DFT results

Crystal; Space group; Case; Method; Result; observed
calcium lanthanum sulfide; I-42d; I_S center, on 1 of 16 sublattice sites; BLYP; "calculated largest gap near E_F 2.108 eV; calculated HOMO-LUMO gap 0.000 eV"; undoped CaLa2S4 (Th3P4 type, I-43d): band gap = 2.7 eV (powder)
TaMoN; P4/nmm; O substituting for N, 1 in 8; r2SCAN; "a 3.085 Å; unit-cell parameter c 7.836 Å; ⟨d_NN⟩ (dopant site, 6-fold coordination) 2.273 Å; relative variation of the volume per atom 0.304 %"; -
TaSiC2; P3m1; Vac_Si^× center (site 2 of 3), 36-atom simulation cell; PBEsol; "mean outward NN displacement Δr around the defect 0.257 Å; largest displacement of a host atom 0.320 Å"; -
β-silicon carbide; -; Ga_Si center, on 1 of 16 sublattice sites; PBE; "a 4.398 Å; ⟨d_NN⟩ (dopant site, 4-fold coordination) 2.015 Å; relative variation of the volume per atom 1.270 %"; -